First-principles data

compound & symmetry & case & method & remark & result \\
\hline
MgZnO2 & R3m & Li atom occupying a Mg lattice site (Li_Mg), +0.8% (0001) biaxial strain ({111} of the parent cubic lattice), 25% Li-doped & DFT-LDA & doubtful: the moment doesn't fit the electron count, so bands are partly filled on this k-mesh & net spin magnetisation per cell 0.642 Bohr magnetons; maximum site-projected spin moment 0.116 Bohr magnetons \\
CaCuF4 & I4/mcm & neutral F vacancy, 24-atom cell & revPBE+D3 & - & net spin magnetisation per cell 3 Bohr magnetons; maximum site-projected spin moment 0.621 Bohr magnetons \\
HfTiCo2Sb2 & R3m & neutral Co-on-Hf antisite, 24-atom cell & GGA-PBEsol & - & net spin magnetisation per cell 4.904 Bohr magnetons; maximum site-projected spin moment 2.216 Bohr magnetons \\
In2Ga2Se3Te & P3m1 & Cd substituting for Ga (next to 1 In and 3 Se), 1 in 8 & r²SCAN+D3(BJ) & doubtful: the moment doesn't fit the electron count, so bands are partly filled on this k-mesh & net spin magnetisation per cell 0.555 Bohr magnetons; maximum site-projected spin moment 0.029 Bohr magnetons \\
hexagonal GeO2 & - & N atom occupying an O lattice site (N_O), doped with 5.56% nitrogen & GGA-PBEsol & - & net spin magnetisation per cell 1 Bohr magnetons; maximum site-projected spin moment 0.308 Bohr magnetons \\
InAlN2 & P3m1 & neutral missing Al atom (V_Al) (site 1 of 3), 36-atom simulation cell & GGA-PBEsol & doubtful: the moment doesn't fit the electron count, so bands are partly filled on this k-mesh & net spin magnetisation per cell 2.411 Bohr magnetons; maximum site-projected spin moment 0.202 Bohr magnetons \\
W4Se5Te3 & P3m1 & Sb atom occupying a Te lattice site (Sb_Te) (site 2 of 3), sublattice concentration 1/9 & PBE+D3(BJ) & doubtful & net spin magnetisation per cell 0.085 Bohr magnetons; maximum site-projected spin moment 0.012 Bohr magnetons \\
GeSi3O8 & C2 & B atom occupying a Si lattice site (B_Si) (site 2 of 2), sublattice concentration 1/6 & GGA-PBEsol & - & net spin magnetisation per cell 1 Bohr magnetons; maximum site-projected spin moment 0.200 Bohr magnetons \\
HfTiS4 & P3m1 & vanadium atom occupying a Ti lattice site, sublattice concentration 1/4 & r²SCAN+D3(BJ) & - & net spin magnetisation per cell 1 Bohr magnetons; maximum site-projected spin moment 1.173 Bohr magnetons \\
ilmenite-type MnSnO3 & - & Cr atom occupying a Sn lattice site (Cr_Sn), sublattice concentration 1/8 & r2SCAN meta-GGA & - & net spin magnetisation per cell 2 Bohr magnetons; maximum site-projected spin moment 4.157 Bohr magnetons \\
ZnGeN2 & R-3m & neutral missing Zn atom (V_Zn), 28-atom simulation cell & GGA-PBEsol & doubtful: the moment doesn't fit the electron count, so bands are partly filled on this k-mesh & net spin magnetisation per cell 0.658 Bohr magnetons; maximum site-projected spin moment 0.040 Bohr magnetons \\
ZrNCl & R-3m & neutral Cl self-interstitial (Cl_i), 24-atom simulation cell & SCAN & doubtful: the moment doesn't fit the electron count, so bands are partly filled on this k-mesh & net spin magnetisation per cell 0.500 Bohr magnetons; maximum site-projected spin moment 0.196 Bohr magnetons \\
wurtzite CdS & - & neutral missing Cd atom (V_Cd), 36-atom simulation cell & DFT-LDA & doubtful: the moment doesn't fit the electron count, so bands are partly filled on this k-mesh & net spin magnetisation per cell 1.238 Bohr magnetons; maximum site-projected spin moment 0.255 Bohr magnetons \\
ZnSiO3 & C2/m & neutral O self-interstitial (O_i), 30-atom simulation cell & GGA-PBEsol & - & net spin magnetisation per cell 2 Bohr magnetons; maximum site-projected spin moment 1.102 Bohr magnetons \\
GeSi5N8 & I-4 & neutral missing Si atom (V_Si) (site 2 of 2), 28-atom simulation cell & PBE+D3(BJ) & - & net spin magnetisation per cell 4 Bohr magnetons; maximum site-projected spin moment 0.424 Bohr magnetons \\
YScTa2O8 & P2 & Hf atom occupying a Sc lattice site (Hf_Sc), sublattice concentration 1/4 & GGA-PBE & doubtful: the moment doesn't fit the electron count, so bands are partly filled on this k-mesh & net spin magnetisation per cell 0.573 Bohr magnetons; maximum site-projected spin moment 0.035 Bohr magnetons \\
KI & Immm & Te atom occupying an I lattice site (Te_I), -2.25% equibiaxial strain parallel to (110), Te doping level 25% & GGA-PBEsol & - & net spin magnetisation per cell 1 Bohr magnetons; maximum site-projected spin moment 0.415 Bohr magnetons \\
wolframite NiWO4 & - & neutral W-on-Ni antisite defect (W_Ni), 24-atom simulation cell & r²SCAN+rVV10 & not the ground state & net spin magnetisation per cell 7.969 Bohr magnetons \\
CdMnSe2 & Cm & S substituting for Se (next to 3 Cd and 1 Mn), 1 in 16 & GGA-PBEsol & - & net spin magnetisation per cell 0.000 Bohr magnetons; maximum site-projected spin moment 4.018 Bohr magnetons \\
WSeTe & - & neutral W-on-Te antisite defect (W_Te) in a sheet, with +1.2% equibiaxial in-plane strain applied to a 36-atom cell & GGA-PBEsol & - & net spin magnetisation per cell 2 Bohr magnetons; maximum site-projected spin moment 0.858 Bohr magnetons \\
CdZnTe2 & P-4m2 & neutral missing Cd atom (V_Cd), 32-atom simulation cell & GGA-PBEsol & doubtful: the moment doesn't fit the electron count, so bands are partly filled on this k-mesh & net spin magnetisation per cell 0.617 Bohr magnetons; maximum site-projected spin moment 0.038 Bohr magnetons \\
Ca4PBiO & I4mm & neutral missing P atom (V_P), 35-atom simulation cell & GGA-PBE & doubtful: the moment doesn't fit the electron count, so bands are partly filled on this k-mesh & net spin magnetisation per cell 0.852 Bohr magnetons; maximum site-projected spin moment 0.072 Bohr magnetons \\
zinc-blende CdSe & F-43m & In substituting for Cd, 1 in 16 & GGA-PBEsol & doubtful & net spin magnetisation per cell 0.499 Bohr magnetons; maximum site-projected spin moment 0.087 Bohr magnetons \\
Ge3Si3N8 & Pm & Ga substituting for Ge (site 2 of 3), 1 in 6 & HSE06 hybrid DFT & doubtful & net spin magnetisation per cell 0.000 Bohr magnetons; maximum site-projected spin moment 0.231 Bohr magnetons \\